{"compound": "4H-carborundum", "space_group": "P6₃mc, hexagonal", "system": "point defect Fe(Si), 4H polytype, charge +2, spin 1, on the hexagonal site of Si, about C3v symmetry, nucleus: C with 4 Si at 1.87 to 1.90 Å, 3.61 Å from the atom with the most spin, mean of 9 alike", "method": "DD-PBE0 on HSE06 geometries", "remark": "may be spin-contaminated", "isotropic ¹³C hyperfine coupling constant [MHz]": 0.71, "dipolar part of the ¹³C hyperfine interaction, (A∥ − A_iso)/2 [MHz]": 0.59, "site spin magnetisation (Voronoi-cell integration) [electrons]": 0.000}
{"compound": "cubic carbon", "space_group": "Fd-3m, cubic", "system": "point defect Cl(C), charge -1, spin 1, about C2v symmetry, nucleus: C with 4 C at 1.53 to 1.59 Å, 3.7 Å from the atom with the most spin, mean of 2 alike", "method": "r2SCAN on HSE06 geometries", "remark": "in a test radical the isotropic part was over 25% off the all-electron value", "isotropic ¹³C hyperfine coupling constant [MHz]": 16.6, "dipolar part of the ¹³C hyperfine interaction, (A∥ − A_iso)/2 [MHz]": 0.48}
{"compound": "quartz (silicon dioxide)", "space_group": "P3₂21, trigonal", "system": "Ga(Si)-C(O) complex, charge 0, spin 1/2, about C1 symmetry, nucleus: C with 1 O at 1.38 Å, 1 Si at 1.83 Å and 1 Ga at 1.89 Å, part of the defect and with the most spin", "method": "PBEsol on HSE06 geometries", "isotropic ¹³C hyperfine coupling constant [MHz]": 66.2, "dipolar part of the ¹³C hyperfine interaction, (A∥ − A_iso)/2 [MHz]": 66.9, "site spin magnetisation (Voronoi-cell integration) [electrons]": 0.714}